First-principles data

Calculations on cubic C (Fd-3m) (under uniaxial tension along [100], all other stress components relaxed) with r2SCAN meta-GGA yield a length of the most stretched C–C bond at 42.5% tensile strain of 1.821 angstrom.